Computed values

cubic double perovskite Sr2AlTaO6, point defect Bi_Sr, 1 in 8 / optB88-vdW / total magnetic moment per cell: 1 μ_B / maximum atom-resolved spin moment: 0.546 μ_B
Hf3SiO8 (No. 215), point defect Sb_Si, 1 in 4 / GGA-PBEsol / total magnetic moment per cell: 1 μ_B / maximum atom-resolved spin moment: 0.192 μ_B
Ga7AlAs7Sb (R3m), neutral Ga vacancy (site 4 of 7), 48-atom cell / r²SCAN+rVV10 (remark: doubtful) / total magnetic moment per cell: 0.250 μ_B / maximum atom-resolved spin moment: 0.049 μ_B
LiMnO2 (No. 70), point defect Pb_Li, 1 in 8 / optPBE-vdW / total magnetic moment per cell: 1 μ_B / maximum atom-resolved spin moment: 4.354 μ_B
Ag2Al2S3Se (No. 5), point defect P_S (site 1 of 2), 1 in 12 / GGA-PBEsol / total magnetic moment per cell: 1 μ_B / maximum atom-resolved spin moment: 0.235 μ_B
SiWO5 (C2/c), Fe substituting for Si, 1 in 4 / PBEsol+SOC / total magnetic moment per cell: 3.992 μ_B / maximum atom-resolved spin moment: 2.931 μ_B / maximum absolute m_orb over all atomic sites: 0.015 μ_B
monoclinic ZrO2 (P21/c), V substituting for Zr, 1 in 8 / r²SCAN / total magnetic moment per cell: 1 μ_B
M'-YTaO4 (No. 13), point defect Sr_Y, 1 in 4 / GGA-PBEsol (remark: doubtful: the moment doesn't fit the electron count, so bands are partly filled on this k-mesh) / total magnetic moment per cell: 0.801 μ_B / maximum atom-resolved spin moment: 0.068 μ_B
InAl4N5 (No. 44), neutral point defect V_Al (site 1 of 2), 50-atom cell / r²SCAN / total magnetic moment per cell: 3 μ_B / maximum atom-resolved spin moment: 0.543 μ_B
NbCo2 (No. 227), point defect Cr_Nb, 1 in 8 / HSEsol (remark: doubtful) / total magnetic moment per cell: 38.45 μ_B
KAgF6 (No. 166), point defect Cd_Ag, 1 in 4 / PBEsol+SOC / total magnetic moment per cell: 3.001 μ_B / maximum atom-resolved spin moment: 0.358 μ_B / maximum absolute m_orb over all atomic sites: 0.038 μ_B
LiSr2AgO4 (No. 123), neutral point defect V_Sr, 32-atom cell / GGA-PBEsol (remark: doubtful: the moment doesn't fit the electron count, so bands are partly filled on this k-mesh) / total magnetic moment per cell: 1.837 μ_B / maximum atom-resolved spin moment: 0.118 μ_B
macedonite (PbTiO3), point defect Rh_Pb, 1 in 8 / GGA-PBEsol / total magnetic moment per cell: 1 μ_B / maximum atom-resolved spin moment: 0.537 μ_B
chalcopyrite CdSnP2, point defect Re_Cd, 1 in 10 / HSE (remark: doubtful) / total magnetic moment per cell: 0.993 μ_B
LaVO4 (P21/c), Hf substituting for V, 1 in 4 / r²SCAN / total magnetic moment per cell: 1 μ_B / maximum atom-resolved spin moment: 0.664 μ_B
α-SrTa2O6, point defect Br_O (site 2 of 4), 1 in 24 / DD-r²SCANH / total magnetic moment per cell: 1 μ_B / maximum atom-resolved spin moment: 0.179 μ_B
Ba2AuN (No. 166), point defect Ge_N, 1 in 13 / B1WC / total magnetic moment per cell: 1 μ_B / maximum atom-resolved spin moment: 0.233 μ_B
UNiGa5 (No. 123), neutral point defect Ni_Ga (12-fold site), 28-atom cell / HSE (remark: not the ground state; doubtful) / total magnetic moment per cell: 9.977 μ_B
KLaTi2O6 (No. 44), point defect Ba_La, 1 in 4 / N12 (remark: doubtful: the moment doesn't fit the electron count, so bands are partly filled on this k-mesh) / total magnetic moment per cell: 0.704 μ_B / maximum atom-resolved spin moment: 0.040 μ_B
Cs2NaTlF6 (Fm-3m), Au substituting for Tl, 1 in 4 / GGA-PBEsol / total magnetic moment per cell: 2 μ_B / maximum atom-resolved spin moment: 1.026 μ_B
Ca2CoPt3Si4 (No. 115), neutral point defect V_Si (site 1 of 3), 30-atom cell / BEEF-vdW (remark: doubtful) / total magnetic moment per cell: 2.038 μ_B
Cd3HgS3Se (No. 8), point defect Au_Hg, 1 in 4 / EV93 (remark: doubtful: the moment doesn't fit the electron count, so bands are partly filled on this k-mesh) / total magnetic moment per cell: 0.717 μ_B / maximum atom-resolved spin moment: 0.179 μ_B
BaSO4 (Pnma), neutral Ba vacancy, 48-atom cell / GGA-PBEsol / total magnetic moment per cell: 2 μ_B / maximum atom-resolved spin moment: 0.134 μ_B
Ga4Al3As6Sb (No. 8), neutral point defect As_Al (site 1 of 3), 56-atom cell / LDA / total magnetic moment per cell: 0.000 μ_B / maximum atom-resolved spin moment: 0.000 μ_B